crystal & space group & case & theory & remark & surface energy [J m⁻²] \\
\hline
VCr2Pt8 & Immm & (001) face, 5.8 Å film & vdW-DF2 & doubtful: it includes the strain energy of another functional's geometry & 1.3 \\
PtCuAl4 & C2/m & (100) surface, 13.4 Å film & r2SCAN+D3(BJ)-ATM & - & 1.5 \\
Y2Sb & I4/mmm & (100) surface, 4.4 Å film & PBEsol & - & 1.1 \\
Mg3PdGa2Al3 & P-62m & (10-10) surface, 17.8 Å film & PBEsol & - & 1.1 \\
LaNiRuGe2 & I-4m2 & (100) face, 8.1 Å film & SOGGA & doubtful: it includes the strain energy of another functional's geometry & 1.7 \\
HgPbO3 & R-3 & (11-20) face, 5.8 Å film & PBEsol & - & 0.6 \\
ZrIrAs & Imm2 & (100) face, 6.2 Å film & PBEsol & - & 1.9 \\
MgZn2Al2 & I4/mmm & (100) surface, 7.7 Å film & PET-MAD-S 1.6 (machine-learned potential) & - & 1.1 \\